First-principles data

Q: What does VASP (PBE, rigid bands) give for Br|Ge1Si1|H at −1% strain with 25×10¹² electrons per cm²?
A: The Stark-effect gap shift ΔE_g is 74 meV, the gate bias is 1.70 V and the CET is 1.38 nm.

Q: What does DFT (r2SCAN) give for H|Si4|CN at +1.5% strain with 17×10¹² electrons per cm²?
A: The Stark-effect gap shift ΔE_g is -56 meV, the gate bias is 2.11 V and the CET is 1.73 nm.

Task: estimate the DFT code (LDA, charged gate) result for F|Si2Ge1|H at +1% strain with 20×10¹² holes per cm².
Answer: Stark-effect gap shift ΔE_g -63 meV

Task: estimate the DFT (r2SCAN) result for H–Si5Ge1–CH3 at an electron doping level of 1.55×10¹³ cm⁻².
Answer: Stark-effect gap shift ΔE_g -242 meV

Q: What does our DFT code (LDA, rigid bands) give for H|Ge2Si1|H at −0.7% strain with 6×10¹² electrons per cm²?
A: The Stark-effect gap shift ΔE_g is 24 meV and the CET is 1.80 nm.

Q: What does VASP (PBE, rigid bands) give for F/Si2/H under 0.5% tensile strain at an electron concentration of 1.7×10¹³ cm⁻²?
A: The Stark-effect gap shift ΔE_g is 20 meV.

Task: estimate the Quantum ESPRESSO (PBE, charged gate) result for Br|Si3|CH3 at +2% strain with 12×10¹² electrons per cm².
Answer: Stark-effect gap shift ΔE_g 27 meV, gate bias 0.803 V and CET 1.45 nm

Q: What does our DFT code (LDA, rigid bands) give for CH3|Ge1Si2|H with 24×10¹² electrons per cm²?
A: The Stark-effect gap shift ΔE_g is 78 meV, the gate bias is 3.12 V and the CET is 1.64 nm.

Task: estimate the DFT (r2SCAN) result for the Br/Si3/H slab with electron doping of 12.5×10¹² cm⁻².
Answer: Stark-effect gap shift ΔE_g 31 meV, gate bias 0.979 V and CET 1.46 nm

Task: estimate the VASP (PBE, rigid bands) result for a 2.1% tensile-strained F/Si2/H slab with a hole sheet density of 25×10¹² cm⁻².
Answer: Stark-effect gap shift ΔE_g 21 meV

Q: What does VASP (PBE, rigid bands) give for H|Ge2|Br at +2% strain with 25×10¹² electrons per cm²?
A: The Stark-effect gap shift ΔE_g is -67 meV, the gate bias is 2.76 V and the CET is 1.89 nm.

Q: What does Quantum ESPRESSO (PBE, charged gate) give for Br|Si3|H at −1.5% strain with 17×10¹² holes per cm²?
A: The Stark-effect gap shift ΔE_g is 31 meV and the CET is 1.37 nm.

Q: What does VASP (PBE, rigid bands) give for Br|Si3|Cl with 10×10¹² electrons per cm²?
A: The Stark-effect gap shift ΔE_g is -5 meV, the gate bias is 0.837 V and the CET is 1.49 nm.

Task: estimate the VASP (PBE, rigid bands) result for CH3|Ge4Si2|Br with 20×10¹² holes per cm².
Answer: Stark-effect gap shift ΔE_g 161 meV and CET 1.78 nm

Task: estimate the DFT code (LDA, rigid bands) result for Br|Si5|CCH at +2.1% strain with 4×10¹² holes per cm².
Answer: Stark-effect gap shift ΔE_g -26 meV, gate bias -1.35 V and CET 1.71 nm

Q: What does our DFT code (LDA, charged gate) give for H|Si5|H at +1.5% strain with 8.5×10¹² holes per cm²?
A: The Stark-effect gap shift ΔE_g is -47 meV, the gate bias is -1.08 V and the CET is 1.80 nm.

Q: What does VASP (PBE, rigid bands) give for Br|Si3|Br with 12.5×10¹² holes per cm²?
A: The Stark-effect gap shift ΔE_g is -24 meV, the gate bias is -1.52 V and the CET is 1.48 nm.

Q: What does VASP (PBE, rigid bands) give for Br|Ge1Si1|CH3 at +1.2% strain with 3.3×10¹² electrons per cm²?
A: The Stark-effect gap shift ΔE_g is 56 meV, the gate bias is -0.0525 V and the CET is 1.94 nm.

Q: What does DFT (r2SCAN) give for H|Si3|Br at −2% strain with 19.5×10¹² electrons per cm²?
A: The Stark-effect gap shift ΔE_g is -59 meV.

Task: estimate the DFT (r2SCAN) result for the electron-doped H/Si4/H slab (ε = +1.5%, n_s = 1.6×10¹³ cm⁻²).
Answer: Stark-effect gap shift ΔE_g -33 meV, gate bias 2.03 V and CET 1.74 nm

Task: estimate the DFT code (LDA, rigid bands) result for electron-doped CN/Ge4Si2/Br (ε = +2%, n = 2×10¹³ cm⁻²).
Answer: Stark-effect gap shift ΔE_g 5 meV and CET 1.93 nm

Q: What does Quantum ESPRESSO (PBE, charged gate) give for Cl|Si1Ge3Si1|NC at −2% strain with 24.5×10¹² holes per cm²?
A: The Stark-effect gap shift ΔE_g is -30 meV.

Task: estimate the VASP (PBE, rigid bands) result for H|Si3|Cl at −2.5% strain with 13×10¹² electrons per cm².
Answer: Stark-effect gap shift ΔE_g -45 meV, gate bias 2.11 V and CET 1.72 nm

Task: estimate the DFT code (LDA, rigid bands) result for CH3|Si6|CN at −3% strain with 20×10¹² electrons per cm².
Answer: Stark-effect gap shift ΔE_g -69 meV, gate bias 3.06 V and CET 1.77 nm